Simulation summary

formula & symmetry & system & theory & remark & result \\
\hline
ZrTaW2C4 & P21/m & (010) surface, 4.7 Å film & HSE & doubtful: it includes the strain energy of another functional's geometry & surface energy per unit area 3.28 J m⁻² \\
BaZn & P63/mmc & (11-20) surface, 11.5 Å film & r2SCAN+SOC & - & electronic DOS in a window of about ±0.2 eV centered on the Fermi energy 0.834 states/eV per atom \\
Co2Cu3NiAl6 & Pm & - & r²SCAN & - & theoretical density 6.050 g cm⁻³; mean nearest-neighbour distance 2.471 Å; a 6.504 Å; b 2.855 Å; lattice parameter c 8.224 Å; angle β between the conventional lattice vectors a and c 108.0 deg \\
RhPt4 & R-3m & (10-11) surface, 4.8 Å film & r2SCAN+rVV10+SOC & - & electronic DOS in a window of about ±0.2 eV centered on the Fermi energy 1.536 states/eV per atom \\
AgAuPdSn (110) surface & F$\bar{4}$3m & 13.8 Å film & HSE & - & calculated band gap 0.00 eV \\
Ca4MnCu5Ni2As8 & I-42m & - & PET-OMat-S (machine-learned potential) & - & Hill-averaged shear modulus G$_{H}$ 30.95 GPa; Young's modulus (Voigt–Reuss–Hill average) 81.44 GPa; highest zone-center phonon frequency of the computed cell 250.8 1/cm; mixing energy relative to Ca$_{2}$Cu$_{3}$NiAs$_{4}$ and Ca$_{2}$Mn$_{3}$NiAs$_{4}$ in the P$\bar{4}$m2 structure -15.66 meV atom⁻¹; VRH Poisson's ratio 0.316; aggregate compressional wave velocity V$_{P}$ 4.428 km s⁻¹ \\
AlSc$_{2}$SiZr & P4/mmm & - & HSE & - & calculated band gap 0.00 eV \\
Mn$_{6}$PdRh$_{5}$ (010) surface & Cmmm & 12.7 Å film & HSE & - & calculated band gap 0.00 eV \\
Ir$_{2}$Rh$_{3}$ & P$\bar{1}$ & neutral rhodium vacancy (site 3 of 3), 30-atom cell, Rh-rich & GGA-PBEsol & doubtful: it relaxed to a cell whose proportions differ from the given one's by over 8% & formation enthalpy 2.07 eV \\
La$_{3}$OSn & R$\bar{3}$m & substitutional chlorine on the oxygen site, 1 in 7 & HSE & - & electronic DOS in a window of about ±0.4 eV centered on the Fermi energy 0.761 states/eV per atom \\
CZTS (Cu$_{2}$ZnSnS$_{4}$) & I$\bar{4}$2m & substitutional tantalum on the zinc site, 1 in 4 & PET-OMAD-S (machine-learned potential) & - & ΔE$_{sub}$ 0.91 eV \\
Ga$_{5}$RhSc & P4/mmm & neutral rhodium vacancy, 28-atom cell, from the pure elements & GGA-PBEsol & - & formation enthalpy 2.16 eV \\